DFT results

[r2SCAN+SOC] monoclinic LaSe₂ (P2₁/c, no. 14) (remark: The undoped crystal's own electrons and holes change the coefficient by 10 μV/K or more up to 10¹⁸ per cm³ at 600 K and up to 10¹⁹ at 900 K, and the second set's often at heavier doping and lower temperature too. Those values hang on the gap, and on giving electrons and holes the same relaxation time. r2SCAN usually makes a gap too narrow. HSE06 gives these bands a gap of 0.66 eV): undoped Seebeck coefficient at room temperature in the density-of-states scattering model = -533 uV/K, undoped Seebeck coefficient at 600 K in the density-of-states scattering model = -240 uV/K, undoped Seebeck coefficient at 900 K in the density-of-states scattering model = -142 uV/K